Computed values

1. orthorhombic Nb₂NiSi₂ (niobium nickel silicide) in Immm, No. 71: DFT (r2SCAN) bulk modulus K 216 GPa
2. triclinic Mg₃Al₄Hf(HPO₄)₄(PO₄)₄·8H₂O in P1, No. 1: DFT (r2SCAN) bulk modulus K 43 GPa
3. orthorhombic Sc-Cu-Sn compound Sc₁₂Cu₅Sn in Immm, No. 71: DFT (r2SCAN) bulk modulus K 75 GPa
4. VS3 in P21/m: r²SCAN+rVV10 bulk modulus K 43 GPa
5. monoclinic TiV₃O₉ (titanium vanadium oxide) in P2₁/c, No. 14: r²SCAN+U bulk modulus K 62 GPa
6. half-Heusler LaPtBi in F-43m, No. 216: DFT (r2SCAN) bulk modulus K 85 GPa
7. trigonal HgPt₂S₃ (mercury platinum sulfide) in P-3m1, No. 164: r²SCAN+rVV10 bulk modulus K 79 GPa
8. orthorhombic Ba-Ag-Sn compound Ba₃AgSn₃ in Imm2, No. 44: r²SCAN+rVV10 bulk modulus K 34 GPa